Simulation summary

When the reaction CHCHCCHCCH* → CHCHCCHCC* + H* on Ir(100) is calculated with optB88-vdW//rev-vdW-DF2 (remark: the same calculation in rev-vdW-DF2 missed its lab check), the activation barrier relative to the adsorbed reactant is 1.00 eV.
We ran LAK on r2SCAN geometries on a Zn atom (bonded to 4 O; 3.42 Å from the defect) at an O vacancy holding two H (charge +2; as one H on metal and a hydroxyl; the missing O was bonded to 1 In and 3 Zn; nearest metals In at 1.9 Å, Zn at 2.2 Å, Zn at 2.2 Å, Zn at 2.3 Å and In at 3.3 Å) in amorphous indium zinc oxide with an atomic In:Zn ratio of 1:3 (remark: such values missed their lab check; a learned potential made the glass) and found that its C_Q(⁶⁷Zn) is 15.6 MHz.
We ran r2SCAN with HSE06 band edges on Ag at the Al position in ordered Ga0.25Al0.75P [P-43m, cubic] (ordered alloy) (remark: less sure for a partly filled d or f shell; may be too deep) and found that its (0/+) thermodynamic transition level above the valence band edge is 0.29 eV and its (0/+) thermodynamic transition level below the conduction band edge is 2.01 eV.
We ran r²SCAN on orthorhombic Hf0.5Zr0.5O2 (Pbcn, nonpolar) doped with 3.12 cation% Al and 1.56 anion% H (fully relaxed, single Zr16Hf15AlO63H SQS) (remark: not checked against measurements) and found that its pseudocubic lattice parameter, shortest axis is 4.942 Å, its intermediate pseudocubic lattice parameter is 5.210 Å and its longest pseudocubic lattice parameter is 5.713 Å.
When layered hexagonal (held flat) Al0.75Sc0.25N with Hf on 6.25% of the cation sites and compensating vacancies on 2.08% of the cation sites (clamped to the wurtzite phase's (0001) plane at +1% biaxial strain, one quasi-random Al32Sc12Hf3N48 cell) is calculated with r2SCAN+rVV10, the CN_eff(N) is 3.8 and the average bond length of N is 1.936 Å.
We ran RPBE//rev-vdW-DF2 on the reaction Ru(C6H6)(chd)(g) + 3 [AlH(CH3)2]2(g) → RuAl6(s) + 2 C6H6(g) + H2(g) + 6 CH3(g) + 6 CH4(g) (chd: 1,3-cyclohexadiene) (remark: this method missed its lab check, putting depositions too far uphill) and found that its electronic energy of reaction is 3.86 eV, its ΔG_rxn (200 °C, each gas at 1 bar) is -3.04 eV, its ΔG_rxn (300 °C, each gas at 1 bar) is -4.37 eV and its ΔG_rxn (400 °C, each gas at 1 bar) is -5.69 eV.
We ran r²SCAN on B_{i} migration in tantalum nitride [P-62m, hexagonal] (stable site: B on an N site with the N kicked out, topmost saddle for [001] hopping, B next to 1 N, host N pushed off-site) and found that its lower vibrational energy ħω of B perpendicular to the migration path (host atoms fixed) is 43 meV and its upper local-mode energy ħω_⊥ of boron transverse to the path (frozen host) is 178 meV.
When an ordered monolayer of the sulfonic acid C6H6O3S (R-SO3H → RSO3* + ½ H2, R = phenyl) on clean Ru(0001) (4.54 molecules/nm², 2 per cell) is calculated with rev-vdW-DF2 (remark: this kind of calculation missed its lab check), the monolayer height, measured from the uncoated surface's highest atom to the molecules' highest atom with H omitted is 7.1 Å.